Computed values

crystal  symmetry  method  remark  result
trigonal SrV2PdS8 (strontium vanadium palladium sulfide)  P-3  SOGGA11  -  hole mass (harmonic mean over directions) 0.985 m_e
orthorhombic InAl5P6 (indium aluminum phosphide)  C222  PBEsol  -  hole mass (harmonic mean over directions) 0.364 m_e; shear modulus (Hill average) 43.09 GPa; Young's modulus (Hill average) 110.3 GPa; Poisson's ratio (Hill average) 0.280; Vickers hardness (empirical estimate) 6.506 GPa
Si5C4Ge  I-4  r²SCAN+rVV10  doubtful  hole mass (harmonic mean over directions) 0.622 m_e
monoclinic Cs4Cd2Se3S  Cm  r²SCAN+D3(BJ)-ATM  doubtful  hole mass (harmonic mean over directions) 1.724 m_e
cubic Cs2KIrBr6 (cesium potassium iridium bromide)  Fm-3m  AM05  -  hole mass (harmonic mean over directions) 2.776 m_e; shear modulus (Hill average) 6.36 GPa; Young's modulus (Hill average) 16.63 GPa; elastic constant C11 31.78 GPa; elastic constant C12 5.57 GPa; elastic constant C44 3.74 GPa
tetragonal Mg4S2SeTe  I-42m  r²SCAN  doubtful  hole mass (harmonic mean over directions) 1.049 m_e
tetragonal Sr2SbBr  I4_1/amd  GLLB-SC  -  hole mass (harmonic mean over directions) 0.598 m_e
tetragonal Ba2AlO3Cl  P4/nmm  PBEsol  -  hole mass (harmonic mean over directions) 1.574 m_e; shear modulus (Hill average) 38.58 GPa; Young's modulus (Hill average) 96.61 GPa; elastic constant C11 130.1 GPa; elastic constant C12 87.14 GPa